DFT results

ordered Mg0.2Zn0.8S (space group R3m, no. 160) (-2.4% uniaxial strain along [11-20]) was studied in r²SCAN, where its strain energy equals 3.417 meV per atom and its σ_uniaxial (tensile > 0) equals -2.227 GPa.
Within PBE, strontium magnesium niobate (space group P-3m1, no. 164) (+0.5% uniaxial strain along [11-20]) is found to have a strain energy of 0.213 meV per atom and a σ_uniaxial (tensile > 0) of 1.007 GPa.
ZnSnO3 (space group R3c) (+0.75% uniaxial strain along [0001]) was studied in PBE, where its strain energy equals 0.312 meV per atom and its σ_uniaxial (tensile > 0) equals 1.351 GPa.
Within MACE-MPA-0+D3(BJ) (machine-learned potential), ordered AlAs0.5Sb0.5 (space group R3m, no. 160) (+0.8% biaxial strain in the (10-10) plane) is found to have a strain energy of 1.186 meV per atom and a half-trace of the in-plane stress tensor (compression negative) of 0.923 GPa.